Crystal & Space group & Case & Functional & Remark & Result \\
\hline
initially bare NiSi(010), in the setting Pnma, whose b is the shortest axis, after adsorbing 21.3 H per nm² & - & 1.13 nm² cell & r2SCAN+rVV10 & a rebuilt layer, which a real surface needn't reach; from a provisional projection; the starting surface has a lower form & bond-averaged ICOHP before surface treatment for the surviving backbonds to Ni and Si of a surface Si atom to which the treatment attaches 1 H -2.10 eV; bond-averaged ICOHP after surface treatment for the surviving backbonds to Ni and Si of a surface Si atom with 1 newly attached H -2.09 eV \\
CrB-type NbB & - & r2SCAN structure, axes c < a < b & LAK & - & average Fermi velocity 7.06 ×10⁵ m/s \\
dissociation of gaseous Ru(CO)(N$_{2}$) into Ru(N$_{2}$) and CO & - & - & r2SCAN-D4//ωB97X-D3(BJ) & not checked against measurements & ΔE$_{diss}$(0 K) 2.55 eV \\
amorphous In-Ga oxide (In:Ga = 1:2) & - & O atom (bonded to 1 In and 3 Ga; 2.81 Å from the defect) at an O vacancy holding one H (charge +1; as H on metal; the missing O was bonded to 1 In and 3 Ga; nearest metals Ga at 2.1 Å, Ga at 2.1 Å, In at 2.2 Å, Ga at 2.4 Å and Ga at 3.2 Å) & LAK on r2SCAN geometries & such values missed their lab check; a learned potential made the glass & ¹⁷O C_Q 4.05 MHz \\
atomic O adsorbed on TiN(111), with a full layer of O in the places of the next N & - & coverage 1.08 per nm² & vdW-DF2 & not checked against measurements; an idealized termination; a bond of the surface opens & adsorption energy E$_{ads}$ (negative = exothermic) -6.13 eV; adsorption energy using one-half the total energy of free O$_{2}$ as the zero -3.44 eV \\
wurtzite Al0.67Sc0.33N with Hf on 6.25% of the cation sites and compensating vacancies on 2.08% of the cation sites & - & stress-free, one quasi-random Al28Sc16Hf3N48 cell & r2SCAN+rVV10 & - & volumetric mass density 3.954 g cm⁻³; effective IR-active phonon frequency for E ⊥ c 599 cm^-1; effective polar phonon frequency along c 466 cm^-1 \\
gaseous CoOF & - & name: fluorooxocobalt & binary-encounter-Bethe (BEB) theory on Hartree-Fock orbitals with an ωB97M-V threshold & not checked against measurements; its ionization threshold is unsure; Hartree-Fock's electronic state may differ from DFT's & Maxwell-averaged electron ionisation rate coefficient ⟨σv⟩ at T$_{e}$ = 2 eV 2.7e-17 m³/s; Maxwell-averaged electron ionisation rate coefficient ⟨σv⟩ at T$_{e}$ = 3 eV 3.4e-16 m³/s; Maxwell-averaged electron ionisation rate coefficient ⟨σv⟩ at T$_{e}$ = 5 eV 3.2e-15 m³/s; Maxwell-averaged electron ionisation rate coefficient ⟨σv⟩ at T$_{e}$ = 10 eV 2.3e-14 m³/s \\
clean C54-TiSi$_{2}$(001) slab & - & C atom (in C5H5Co; bonded to H, 2 C and Co; one of 5 alike) of reacted CoCp(CO)2 (split into C5H5Co (on Si and Ti), CO (on Ti) and CO (on Si and Ti)), coverage 0.64 per nm² & r2SCAN ΔSCF on r2SCAN+rVV10 geometries & its lab check passed, but had no case like this; the thin slab distorts; the surface is metastable, as it has a lower form; other products may be lower & BE(C 1s) relative to the Fermi edge with single-line experimental calibration 284.45 eV \\
wurtzite ZnO with 4.17% Na on the cation sublattice compensated by V_O on 2.08% of O sites & - & stress-free, one quasi-random Zn46Na2O47 cell & HSE06 & not checked against measurements & static dielectric tensor component ε$_{11}$ = ε$_{22}$ at constant strain (3 ∥ c) 7.94; static dielectric constant along c at fixed strain 9.01 \\
reaction Ti(N(CH3)2)3(Cp)* → Ti(N(CH3)2)2(Cp)* + N(CH3)2* on Al-terminated Al3Ti(110) & - & - & r2SCAN+rVV10//rev-vdW-DF2 & this method puts whole depositions too far uphill; may include the slab's own magnetism & ΔE$_{r}$ (each adsorbed species calculated separately) -1.67 eV \\
one gallium atom incorporated on the iridium sublattice of IrSi at 3.5 Å below the silicon-terminated (011) face & - & axes b < a < c & RPBE on rescaled rev-vdW-DF2 geometries & the same calculation in rev-vdW-DF2 missed its lab check on pure metals; a whole plane shifted sideways, so it may depend on the slab's size & substitution energy E$_{sub}$ with GaH$_{3}$ gas minus 3/2 H$_{2}$ as the Ga reservoir and solid Ir as the Ir reservoir -0.07 eV \\
Si$_{2}$Cl$_{6}$* dissociation into SiCl$_{2}$SiCl$_{3}$* and Cl* on Si-terminated CoSi$_{2}$(111) with 2.7 preadsorbed Co atoms per nm² & - & 1.12 nm² cell & RPBE//rev-vdW-DF2 & an adsorbate has partly split; DFT didn't follow the whole path; the saddle is mainly another motion than the bond's breaking & E$_{a}$ of the reverse step, with the products adsorbed apart as the reference 1.41 eV \\
surface step CH$_{2}$CCH(ads) → CH$_{2}$C(ads) + CH(ads) on CsCl-structured RuSi(110) with mixed Ru/Si termination & - & - & harmonic transition-state theory on RPBE//rev-vdW-DF2 & - & log10 k$_{fwd}$ (s⁻¹) at 200 °C 3.5; log10 k$_{fwd}$ (s⁻¹) at 300 °C 5.2; log10 k$_{fwd}$ (s⁻¹) at 400 °C 6.4; log10 of the site-normalized backward rate constant in s⁻¹ at unit coverages, 300 °C 5.8 \\
diamond cubic Si & Fd-3m & interstitial Mo, charge +1, spin 1/2, about C3v symmetry, nucleus: Si with 4 Si at 2.36 to 2.37 Å, 5.93 Å from the atom with the most spin, mean of 3 alike & r2SCAN on HSE06 geometries & sensitive to the k-mesh; the isotropic part lacks core polarization & ²⁹Si Fermi contact term -6.52 MHz; axial spin-dipolar term b of the ²⁹Si A-tensor (A∥ = a$_{iso}$ + 2b) -1.37 MHz \\
m-ZrO$_{2}$ (P21/c) & - & clamped to the polar phase's (111) plane at -3% biaxial strain, in its own lowest orientation & HSE06 on r2SCAN+rVV10 geometries & not checked against measurements & theoretical E$_{g}$ 5.53 eV \\
amorphous InGaZnO$_{4}$ & - & Ga atom (bonded to 4 O; to 5 O without the defect; 3.60 Å from the defect) at interstitial H (charge -1; as a hydroxyl; nearest metals Ga at 2.4 Å, Ga at 2.6 Å, Zn at 2.9 Å, In at 2.9 Å and Zn at 3.0 Å) & r2SCAN & such values missed their lab check; a learned potential made the glass; it may ionize in a larger cell; metals trap two of the electrons, and in HSE06 such forms are almost never as stable as charge +1; includes a lasting rearrangement of the glass & ⁷¹Ga quadrupolar coupling constant C_Q -12.6 MHz; asymmetry parameter η of the electric field gradient tensor 0.83 \\
amorphous In-Ga-Zn oxide (In:Ga:Zn = 2:2:1) & - & Zn atom (neighbours O at 1.98, 2.00, 2.01 and 2.19 Å; H at 1.66 Å; nearest metal Ga at 3.02 Å; 1.66 Å from the defect) at interstitial H (charge 0; as H on metal; nearest metals Zn at 1.7 Å, Ga at 1.9 Å, In at 2.9 Å, Ga at 3.1 Å and In at 3.1 Å) & HSE06 on r2SCAN geometries & a learned potential made the glass; the structure isn't a minimum in HSE06; the isotropic part lacks core polarization; this form is never the stable one in HSE06 & contact hyperfine coupling to the Zn-67 nucleus -21.4 MHz; principal ⁶⁷Zn HFCC (smallest in magnitude) 2.7 MHz; ⁶⁷Zn hyperfine tensor eigenvalue of second-largest magnitude -32.3 MHz; largest-magnitude principal value of the ⁶⁷Zn hyperfine tensor -34.7 MHz \\
amorphous In-Zn oxide (In:Zn = 1:1) & - & In atom (bonded to 6 O at 2.17 to 2.28 Å), defect-free, quenched sample 2 & r2SCAN with semicore states & such values missed their lab check, which had only other elements; a learned potential made the glass & nuclear quadrupole interaction constant C_Q(¹¹⁵In) -166 MHz \\
SiH2SiH2 adsorbed on Si-terminated TaSi2(10-12) & - & - & rev-vdW-DF2 & this method missed its lab check; an adsorbate has partly split & E$_{f}$ (vs. SiH$_{4}$(g), H$_{2}$(g)) -1.54 eV \\
bare amorphous Al2O3 & - & reaction Al(hfac)* + Hhfac(g) → Al(hfac)2* + H* (on O) at a top Al atom (originally bonded to 3 O), 1.11 nm² cell & rev-vdW-DF2//r2SCAN+rVV10 & not checked against measurements; a state may be metastable; crowded by its periodic images; one patch of a glass that a learned potential made & energy of reaction for ligand uptake -1.56 eV \\
H$_{i}$• bound to lattice nitrogen at the (21-30) 180° domain boundary of wurtzite GaN & - & an IDB* with a kink every 2½ cells, whose step moves those kinks, charge +1, one defect per 87 Å² of wall & PBEsol on r2SCAN+rVV10 geometries & not checked against measurements; uncorrected for its images' field, which can attract the wall & defect binding energy at the domain wall, where positive values favour binding 0.551 eV; absolute domain-to-domain energy difference of the defect 0.000 eV \\
Hf(NMe2)4 adsorbed on bare monoclinic WO3(001) & - & coverage 0.92 per nm², intact & r2SCAN+rVV10 & the gap nearly closes, so it's sensitive to the cell and method & d$_{min}$(N_ads-W_surf) 2.41 Å; d$_{min}$(Hf_ads-O_surf) 2.18 Å; largest Hf-N bond length change, adsorbed minus free molecule 0.241 Å; largest C-N bond length change, adsorbed minus free molecule 0.040 Å; largest C-H bond length change, adsorbed minus free molecule -0.012 Å \\
4H-SiC & - & pair made of Sc at the Si position and the H interstitial, 4H polytype, charge 0, Cs symmetry, local vibrational mode: the 3rd highest of 4, a bend or wag of H across its bond to C & r2SCAN & may lie within the host's longitudinal optical band & ω$_{harm}$ 978 cm^-1 \\
AlN & - & P at the Al position, charge -3, spin 1/2, about C1 symmetry, nucleus: N with 4 Al at 1.85 to 1.94 Å, 3.07 Å from the atom with the most spin & HSE06 & this charge is never the stable one & PAW-sphere p spin population of the atom 0.023 electrons \\